Calculated properties

formula; functional; remark; result
reaction Ni(Cp)* + H* → Ni* + CpH* on Al-terminated Ni2Al3(10-11); rev-vdW-DF2; "the saddle is only one stage's, and another may be higher; DFT didn't follow the whole path"; "Ni-C bond length in the transition state (breaking bond) 2.93 Å; dTS(C-H), forming bond 1.14 Å; rigid-slab imaginary frequency at the first-order saddle point, given as a positive number 86 1/cm; net atomic Bader charges summed over the adsorbate in the transition state -3.41 e; ZPE(TS) − ZPE(reactant state) 0.02 eV"
reaction Ni(CH2CHCH)* → Ni* + CH2CHCH* on Ni/Si-terminated NiSi(010) (axes b < a < c); rev-vdW-DF2; -; "Ni-C bond length in the transition state (breaking bond) 3.12 Å; rigid-slab imaginary frequency at the first-order saddle point, given as a positive number 101 1/cm; net atomic Bader charges summed over the adsorbate in the transition state -1.19 e; ZPE(TS) − ZPE(reactant state) -0.04 eV"
the reaction Ni(CH3C(CH2)CH3)Cl* → NiCl* + CH3C(CH2)CH3* on Al-terminated NiAl(100); rev-vdW-DF2; the barrier may be too low, as DFT didn't follow the whole path; "Ni-C bond length in the transition state (breaking bond) 3.56 Å; rigid-slab imaginary frequency at the first-order saddle point, given as a positive number 115 1/cm; net atomic Bader charges summed over the adsorbate in the transition state -3.49 e; ZPE(TS) − ZPE(reactant state) -0.04 eV"